## BaPbI [R3̄m], 2D slab, layer count 2
LDA results
remark: doubtful
E_vac − EF: 4.88 eV

## ordered Ta₀.₂Nb₀.₈(001) surface [I4/m], 6.5 Å thick film
HSE06 results
E_vac − EF: 3.50 eV